DFT results

1. amorphous InGaZnO4 (cooled at 270 K/ps), 13 O atoms (those within 4 Å of the defect) at an O vacancy holding one H (charge -1; as H on metal; the missing O was bonded to 2 In and 1 Ga; nearest metals In at 1.8 Å, Ga at 2.1 Å, In at 2.4 Å, In at 3.5 Å and Ga at 3.5 Å): r2SCAN (remark: not checked against measurements; a learned potential made the glass; it may ionize in a larger cell; metals trap two of the electrons, and in HSE06 such forms are almost never as stable as charge +1; without the cell's charged background, about 0.2 eV higher per unit of positive charge) average initial-state O 1s core-level binding energy shift relative to the same atoms in the defect-free structure -0.24 eV